Q: What does HSE06 hybrid DFT give for a Cu atom occupying a Ga lattice site (Cu<sub>Ga</sub>) in wurtzite gallium nitride in P6<sub>3</sub>mc (charge -1, spin 1/2, about Cs symmetry, nucleus: Ga with 4 N at 1.90 to 1.96 Å, 3.17 Å from the atom with the most spin, mean of 2 alike)?
A: The C<sub>Q</sub>(⁶⁹Ga) is -15.2 MHz, the η<sub>Q</sub> is 0.15 and the atomic spin population (Voronoi partitioning) is -0.001 electrons.